Computed values

We ran ωB97M-V/SMD//B3LYP-D4 with no outer waters on the aqueous conversion of [Ce(H3SiO4)2(OH)(H2O)4] (distorted capped trigonal prismatic, doublet, ligand bound by 2 O, protonated at O ×6) to [Ce(H2SiO4)(H3SiO4)(H2O)6] (dodecahedral, doublet, ligand bound by 2 O, protonated at O ×5) (balanced by liquid water; ligand, in any protonation state: silicate) (remark: not checked against measurements) and found that its change in standard Gibbs free energy at 25 °C is 13.2 kJ/mol.
We ran PBE0-D3(BJ)/SMD//B3LYP-D4 with no outer waters on the aqueous conversion of [VO(C2H5O7P2)(OH)(H2O)2]²⁻ (distorted octahedral, doublet, ligand bound by 2 phosphoryl O, protonated at alcohol O and phosphoryl O) to [VO(C2H4O7P2)(H2O)2]²⁻ (trigonal bipyramidal, doublet, ligand bound by 2 phosphoryl O, protonated at alcohol O) (balanced by liquid water; ligand, in any protonation state: 1-hydroxyethane-1,1-diphosphonate) (remark: not checked against measurements) and found that its change in standard Gibbs free energy at 25 °C is 8.5 kJ/mol.
When the aqueous conversion of [Sn(C2H3O2)2(OH)2(H2O)2] (octahedral, singlet, ligand bound by 2 carboxyl O) to [Sn(C2H3O2)2(OH)2] (octahedral, singlet, ligand bound by 4 carboxyl O) (balanced by liquid water; ligand, in any protonation state: acetate) is calculated with ωB97M-V/SMD//B3LYP-D4 with 12 explicit outer waters and a learned potential's vibrations (remark: not checked against measurements; unsure by about 10 kJ/mol), the change in standard Gibbs free energy at 25 °C is 46.0 kJ/mol.
We ran ωB97M-V/SMD//B3LYP-D4 with no outer waters on the aqueous conversion of [Cu(H2PO4)2(H2O)]⁻ (trigonal planar, singlet, ligand bound by 2 phosphoryl O, protonated at phosphoryl O ×4) to [Cu(H2PO4)2]⁻ (linear, singlet, ligand bound by 2 phosphoryl O, protonated at phosphoryl O ×4) (balanced by liquid water; ligand, in any protonation state: phosphate) (remark: not checked against measurements) and found that its change in standard Gibbs free energy at 25 °C is 3.7 kJ/mol.
We ran LC-ωPBE-D3(BJ)/SMD//B3LYP-D4 with no outer waters on the aqueous conversion of [Zn(C2H2N3)(C2H3N3)(H2O)4]⁺ (octahedral, singlet, ligand bound by 2 ring N, protonated at ring N) to [Zn(C2H3N3)2(OH)(H2O)]⁺ (tetrahedral, singlet, ligand bound by 2 ring N, protonated at ring N ×2) (balanced by liquid water; ligand, in any protonation state: 1,2,4-triazole) (remark: not checked against measurements) and found that its change in standard Gibbs free energy at 25 °C is -22.2 kJ/mol.
We ran r²SCAN-D4/SMD//B3LYP-D4 with no outer waters on the aqueous conversion of [Mn(C2H8N2)(OH)(H2O)2]⁺ (distorted trigonal bipyramidal, sextet, ligand bound by 2 amine N) to [Mn(C2H8N2)(OH)(H2O)]⁺ (tetrahedral, sextet, ligand bound by 2 amine N) (balanced by liquid water; ligand, in any protonation state: ethylenediamine) (remark: not checked against measurements) and found that its change in standard Gibbs free energy at 25 °C is 8.0 kJ/mol.
When the aqueous conversion of [Mn(H3SiO4)(OH)(H2O)4] (octahedral, sextet, ligand bound by 1 O, protonated at O ×3) to [Mn(H3SiO4)(OH)(H2O)3] (trigonal bipyramidal, sextet, ligand bound by 1 O, protonated at O ×3) (balanced by liquid water; ligand, in any protonation state: silicate) is calculated with LC-ωPBE-D3(BJ)/SMD//B3LYP-D4 with no outer waters (remark: not checked against measurements), the change in standard Gibbs free energy at 25 °C is -4.5 kJ/mol.
When the aqueous conversion of [Ce(C3H5O3)(H2O)7]²⁺ (tricapped trigonal prismatic, doublet, ligand bound by 1 alcohol OH and 1 carboxyl O, protonated at coordinated alcohol O) to [Ce(C3H5O3)(H2O)8]²⁺ (capped square antiprismatic, doublet, ligand bound by 1 carboxyl O, protonated at alcohol O) (balanced by liquid water; ligand, in any protonation state: L-lactate) is calculated with PBE0-D3(BJ)/SMD//B3LYP-D4 with no outer waters (remark: not checked against measurements), the change in standard Gibbs free energy at 25 °C is 8.3 kJ/mol.
When the aqueous conversion of [Cr(C10H12N2O8)]⁻ (distorted octahedral, quartet, ligand bound by 2 amine N and 4 carboxyl O) to [Cr(C10H12N2O8)(H2O)]⁻ (octahedral, quartet, ligand bound by 2 amine N and 3 carboxyl O) (balanced by liquid water; ligand, in any protonation state: ethylenediaminetetraacetate) is calculated with r²SCAN-D4/SMD//B3LYP-D4 with no outer waters (remark: not checked against measurements), the change in standard Gibbs free energy at 25 °C is 19.7 kJ/mol.
When the aqueous conversion of [Co(C6H6O7)(H2O)3]⁺ (octahedral, singlet, ligand bound by 1 alcohol OH and 2 carboxyl O, protonated at carboxyl O and coordinated alcohol O) to [Co(C6H6O7)(H2O)3]⁺ (octahedral, singlet, ligand bound by 1 alcohol O and 2 carboxyl O, protonated at carboxyl O ×2) (ligand, in any protonation state: citrate) is calculated with PBE0-D3(BJ)/SMD//B3LYP-D4 with no outer waters (remark: not checked against measurements; a species may have a lower form), the change in standard Gibbs free energy at 25 °C is -4.4 kJ/mol.
When the aqueous conversion of [VCl2(OH)2(H2O)2]⁻ (octahedral, triplet) to [VCl2(OH)2]⁻ (tetrahedral, triplet) (water gained or lost referenced to the liquid) is calculated with LC-ωPBE-D3(BJ)/SMD//B3LYP-D4 with no outer waters (remark: not checked against measurements), the change in standard Gibbs free energy at 25 °C is 5.9 kJ/mol.
When the aqueous conversion of [Hf(C2O4)2(OH)2(H2O)]²⁻ (pentagonal bipyramidal, singlet, ligand bound by 4 carboxyl O) to [Hf(C2O4)2(OH)2(H2O)2]²⁻ (dodecahedral, singlet, ligand bound by 4 carboxyl O) (balanced by liquid water; ligand, in any protonation state: oxalate) is calculated with LC-ωPBE-D3(BJ)/SMD//B3LYP-D4 with no outer waters (remark: not checked against measurements), the change in standard Gibbs free energy at 25 °C is 32.0 kJ/mol.